{"formula": "Si(110) with adsorbed H covering the rest of the surface", "case": "band of the Si-H stretch of SiH bonded to Ge (one mode per cell) at the reacting site after the step SiH2Cl* → SiH* + HCl(g) (at two bonded surface atoms (Ge-SiH2Cl and Ge-H)), 1.3 nm² cell", "xc": "rev-vdW-DF2", "remark": "the product may have lower forms", "harmonic frequency [cm⁻¹]": 1937}
{"formula": "amorphous SiO2 with a surface OH density of 4.1 nm⁻²", "case": "band of the antisymmetric C-H stretch of CH3 bonded to N (the lower in wavenumber of 2 such; one mode per cell) at the reacting site after the step O-H* + SiMe3(NMe2) → O-SiMe2(NMe2)* + CH4, 1.5 nm² cell", "xc": "r2SCAN+rVV10", "remark": "such values missed their lab check in r2SCAN+rVV10; one small patch, and a learned potential made the glass; noisy force constants; the product may have lower forms", "harmonic frequency [cm⁻¹]": 3050, "Morse-corrected vibrational frequency [cm⁻¹]": 2923, "harmonic frequency with H replaced by D [cm⁻¹]": 2258}
{"formula": "hydroxylated monoclinic HfO2(-111) slab carrying 2.3 bridging and 2.3 terminal OH groups per square nanometer", "case": "band of the bend of OH bonded to two Hf (the lower in wavenumber of 2 such; one mode per cell) at the reacting site after the step O-H* + O-HfCl3* → (O)2HfCl2* + HCl (earlier: HfCl4 binds at O-H and loses Cl as HCl), 1.3 nm² cell", "xc": "r2SCAN+rVV10", "remark": "such values missed their lab check in r2SCAN+rVV10; the product may have lower forms", "harmonic frequency [cm⁻¹]": 908, "harmonic frequency with H replaced by D [cm⁻¹]": 657}
{"formula": "β-Si3N4(0001) with surface densities of 6.0 nm⁻² for NH2 and 6.0 nm⁻² for NH", "case": "band of the N-H stretch of hydrogen-bonded NH2 bonded to two Si (the higher in wavenumber of 2 such; one mode per cell) at the reacting site after the step N-H* + MoF6 → N-MoF5* + HF, 1.5 nm² cell", "xc": "PBEsol", "remark": "such values missed their lab check in r2SCAN+rVV10; the product may have lower forms", "harmonic frequency [cm⁻¹]": 2746}